Simulation summary

| Compound | System | Theory | Remark | Desorption energy of the volatile product [eV] |
|---|---|---|---|---|
| amorphous SiO2 with 4.1 OH per nm² | reaction O-H* + (O)2WF4* → (O)3WF3* + HF (later ligand exchange; following O-H* + WF6 → O-WF5* + HF and then O-H* + O-WF5* → (O)2WF4* + HF; the grafted W is bonded to two O of the surface), 1.45 nm² cell | rev-vdW-DF2//r2SCAN+rVV10 | not checked against measurements; includes a rearrangement after desorption; may be largely strain; one patch of a glass that a learned potential made | -0.90 |